Simulation summary

[r2SCAN+rVV10] Tl₄HfTe₄ (R3̄, No. 148): B/G = 2.43, longitudinal speed of sound = 2.24 km s⁻¹, transverse sound velocity = 1.15 km s⁻¹, mean sound speed = 1.29 km s⁻¹, Debye temperature θ_D = 120 K, glass limit of κ_lat = 0.25 W/m·K
[DFT (r2SCAN)] NbMnRuSi (F4̄3m, No. 216): B/G = 2.11, longitudinal speed of sound = 7.04 km s⁻¹, transverse sound velocity = 3.80 km s⁻¹, mean sound speed = 4.24 km s⁻¹, Debye temperature θ_D = 532 K, glass limit of κ_lat = 1.5 W/m·K
[r2SCAN+rVV10] Bi6SnSe10 (R-3m): B/G = 1.65, longitudinal speed of sound = 2.95 km s⁻¹, transverse sound velocity = 1.71 km s⁻¹, mean sound speed = 1.89 km s⁻¹, Debye temperature θ_D = 184 K, glass limit of κ_lat = 0.38 W/m·K
[r2SCAN+rVV10] Zr₄SiTe₅ (C2/m, No. 12) (remark: metallic, and in good metals electrons carry most of the heat): B/G = 1.51, longitudinal speed of sound = 4.12 km s⁻¹, transverse sound velocity = 2.44 km s⁻¹, mean sound speed = 2.71 km s⁻¹, Debye temperature θ_D = 268 K, glass limit of κ_lat = 0.55 W/m·K